DFT results

r2SCAN+rVV10 run on α-cristobalite SiO2(101) surface with 4.9 single silanol groups per nm², surface O atom (bonded to H and Si, and to Al of the adsorbate; donating an H bond to O; 0.1 Å below the adsorbate-free surface's top heavy atom) beside intact adsorbed AlMe2Cl, coverage 0.61 per nm² finished: O-H bond distance = 0.99 Å, O-Si bond distance = 1.68 Å, surface–adsorbate O–Al bond length = 1.93 Å, length of the hydrogen bond donated to oxygen, measured between H and the acceptor = 1.94 Å
HISS run on N dopant at the O site of amorphous In-Ga-O with cation ratio In:Ga = 3:1, at an O site originally bonded to In at 2.15 Å, In at 2.16 Å, In at 2.17 Å, In at 2.21 Å (remark: a learned potential made the glass; not checked against measurements, and a related check on crystals missed; a single hole may be bound too weakly; one site in one model) finished: E_CBM - E(−/0) = 1.65 eV, E(−/0) - E_VBM = 1.50 eV
CCSD(T)//ωB97X-D3(BJ) run on reaction MoOCl(OH)(g) + e⁻ → MoO(OH)⁺(g) + Cl⁻(g) + e⁻ (remark: not checked against measurements; some of this molecule's thresholds have a large triples correction) finished: thermodynamic threshold energy at 0 K = 8.74 eV
RPBE//rev-vdW-DF2 run on atomic O adsorbed on Rh(211) precovered with 1.7 hfac per nm², 1.78 nm² cell, hfac: hexafluoroacetylacetonate (remark: the same calculation in rev-vdW-DF2 missed its lab check on clean surfaces; the search may have missed a lower arrangement of the layer; the clean surface's cell may differ in width) finished: adsorption energy difference from the bare surface (positive if weaker) = 0.02 eV
one-shot HSE06 on r2SCAN+rVV10 orbitals and geometries run on freestanding Hf0.5Zr0.5O2 membrane with (001) faces and 8 cation layers, derived from the polar oIII polymorph (Pca2_1), polar axis c, Hf and Zr in alternate planes, with 1 × (OH⁻ added on the positive face and H⁺ added on the negative face) per 26 Å² cell (remark: not checked against measurements; rough, as the bare film leaves this phase) finished: reaction energy relative to the bare film per pair of charges added to the surfaces, with uptake of H2O (negative if favorable) = -0.816 eV
r2SCAN-D4//ωB97X-D3(BJ) run on the gas-phase dissociative ionization e⁻ + SiMe2I2 → SiMeI2 + CH3⁺ + 2 e⁻ (remark: not checked against measurements) finished: thermodynamic threshold energy at 0 K = 13.59 eV
ωB97M-V//ωB97X-D3(BJ) run on gas-phase reaction IrCl2Br2⁻ → IrClBr2 + Cl⁻ (remark: not checked against measurements) finished: 0 K dissociation energy = 3.28 eV
r2SCAN ΔSCF run on low-density amorphous InGaZnO4 (4.75 g/cm³), In atom (with a share of the trapped electrons; neighbours O at 2.13, 2.20, 2.25 and 2.26 Å; nearest metal Zn at 2.61 Å; 2.6 Å from the defect) at interstitial H (charge -1; as a hydroxyl; nearest metals Zn at 2.3 Å, Ga at 2.3 Å, In at 2.6 Å, In at 2.8 Å and In at 2.8 Å) (remark: not checked against measurements; a learned potential made the glass; it may ionize in a larger cell; metals trap two of the electrons, and in HSE06 such forms are almost never as stable as charge +1; includes a lasting rearrangement of the glass; without the cell's charged background, about 0.2 eV higher per unit of positive charge) finished: In 3d XPS binding energy shift vs. the mean over In atoms in the defect-free film = -0.75 eV
HSE06 run on elemental silicon, defect pair of a substitutional Ge dopant and H at an interstitial site, charge 0, spin 1/2, about C3v symmetry, nucleus: Ge with 1 H at 1.71 Å and 3 Si at 2.36 Å, part of the defect and with the most spin (remark: this charge is never the stable one; probably depends on the cell's size) finished: Voronoi spin population of the atom = 0.163 electrons, integrated s spin density inside the atomic PAW sphere = 0.012 electrons, l = 1 component of the spin population in the atom's PAW sphere = 0.101 electrons, atomic d spin population ρ_d (PAW sphere) = -0.001 electrons
r2SCAN+rVV10//rev-vdW-DF2 run on dissociation of HN(CH3)2* into N(CH3)2* and H* on the Si-terminated (112) surface of tetragonal MoSi2 precovered with 14.5 Si/nm², 1.24 nm² cell (remark: not checked against measurements; the surface itself rearranges; the layer rearranges into a higher form than its reference, and a lower one may exist; the layer is metastable) finished: ΔE_r (each adsorbed species calculated separately) = -0.57 eV
rev-vdW-DF2//r2SCAN+rVV10 run on bare Cu(111), tricarbonyl(trimethylenemethane)ruthenium adsorbed on a full inhibitor layer of butylphosphonic acid (bound by BuPO3H2 → PC4H10O3* + ½ H2; 5.4 per nm²), less one molecule per cell,, 1.48 nm² cell (remark: not checked against measurements; the reference layer relaxed to a lower form) finished: adsorption energy for molecular (undissociated) adsorption, negative if favourable = -0.34 eV
RPBE//rev-vdW-DF2 run on Al(C2H5)Cp adsorbed on Al/Rh-terminated RhAl(110) (remark: the same calculation in rev-vdW-DF2 missed its lab check) finished: formation energy, ΔE_form, using solid Al, CH4 gas and H2 gas as references = 7.01 eV
r2SCAN+rVV10 on r2SCAN geometries run on amorphous GeSe2 with one added Ru atom, charge +2, Fermi level at mid-gap, mean over cells' lowest sites (remark: not checked against measurements; a learned potential made the glass; the guest binds to a flaw of the glass in some cells) finished: solution energy relative to bulk Ru = 0.90 eV, formation energy with μ_Ru set to the energy of an isolated Ru atom = -5.77 eV
r2SCAN+rVV10 run on substitutional defect Hf_S in an unsupported 1T-HfS2 sheet one monolayer thick (remark: such values missed their lab check) finished: E(+/2+) - E_VBM = 0.82 eV, E_CBM - E(+/2+) = 0.81 eV, Fermi-level position of the +2/+1 charge-state transition, with the vacuum level as zero = -5.89 eV, E(0/+) - E_VBM = 1.24 eV, E_CBM - E(0/+) = 0.38 eV, Fermi-level position of the +1/0 charge-state transition, with the vacuum level as zero = -5.46 eV
PBE0-D3(BJ)//ωB97X-D3(BJ) run on gaseous Ti(NH2)2(NMe2), name: diamido(dimethylamido)titanium (remark: not checked against measurements; a ground state's spin is unsure; the ion is at best metastable) finished: adiabatic electron affinity (EA_a) = -0.17 eV, vertical detachment energy of the anion = 0.19 eV
LAK on r2SCAN geometries run on a-GaZnO (Ga:Zn = 1:1), O atom (neighbours Ga at 1.83 Å (which has 4 O), Zn at 2.07 Å (4 O), Zn at 2.07 Å (4 O), Zn at 2.08 Å (3 O); 3.25 Å from the defect) at an O vacancy (charge +1; the missing O was bonded to 2 Ga and 1 Zn; nearest metals Ga at 1.5 Å, Ga at 2.0 Å, Zn at 2.1 Å, Ga at 3.3 Å and Ga at 3.4 Å) (remark: a learned potential made the glass; this form is never the stable one in HSE06) finished: local s spin magnetization inside the PAW sphere = 0.004 electrons, p contribution to the atom's net spin in its projector augmented-wave (PAW) sphere = 0.051 electrons
r2SCAN with HSE06 band edges run on polar orthorhombic hafnium dioxide (space group #29), H at the O position, on the 4a site with 4 Hf + 3 O neighbours at a mean 2.33 Å (remark: the carriers may be the host's own; the host's gap may be too narrow; the carriers probably lie mostly on the host's atoms; this method missed its lab check) finished: E(−/+) - E_VBM = 4.90 eV, E_CBM - E(−/+) = 1.19 eV
a collision-limit estimate on PBE0-D3(BJ) run on gas-phase reaction BH2(OSiMe3) → BH2 + OSiMe3 (remark: not checked against measurements) finished: log10 of an upper bound on the high-pressure rate constant in s⁻¹ at 200 °C = -49.8, log10 of an upper bound on the high-pressure rate constant in s⁻¹ at 300 °C = -37.8, log10 of an upper bound on the high-pressure rate constant in s⁻¹ at 400 °C = -29.4
r2SCAN+rVV10 run on tetragonal (P42/nmc) Hf0.5Zr0.5O2 with Si on 6.25% of the cation sites and uncompensated vacancies on 1.56% of the O sites, stress-free, one quasi-random Hf15Zr15Si2O63 cell (remark: not checked against measurements; the tetragonal cell is distorted, and is tetragonal only on average; the cell is held, and may deform if free) finished: ε_∞ (mean) = 4.99
r2SCAN run on Fe2P-type dipalladium silicide (remark: not checked against measurements) finished: Si-s fraction of the projected DOS at the Fermi energy = 7 %, Si-p fraction of the projected DOS at the Fermi energy = 39 %, Pd-s fraction of the projected DOS at the Fermi energy = 4 %, Pd-p fraction of the projected DOS at the Fermi energy = 7 %, Pd d-orbital share of the PDOS at E_F = 43 %
r2SCAN+rVV10 run on planar-constrained hexagonal h-AlN with 25% of the cations replaced by Mg and 25% by Ti, stress-free, one quasi-random Al24Mg12Ti12N48 cell (remark: not checked against measurements) finished: a lattice parameter = 3.406 Å, c = 4.206 Å
r2SCAN+rVV10//rev-vdW-DF2 run on reaction hfac* + O* → CF3C(O)CC(CF3)O* + OH* on Ir(111), hfac: hexafluoroacetylacetonate (remark: not checked against measurements) finished: ΔE_r (each adsorbed species calculated separately) = 0.23 eV
HSE06 (relaxed in HSE06) run on interstitial F in amorphous In-Ga-Zn oxide (In:Ga:Zn = 1:1:2), mean over sites, Fermi level at the conduction band minimum, against ½F2 (remark: a learned potential made the glass; not checked against measurements) finished: charged-state formation energy (q = -1) = -3.19 eV
r2SCAN-D4//ωB97X-D3(BJ) run on the gas-phase dissociative electron attachment e⁻ + B(CH2SiMe3)Cl2 → BCl2 + CH2SiMe3⁻ (remark: not checked against measurements) finished: thermodynamic threshold energy at 0 K = 3.61 eV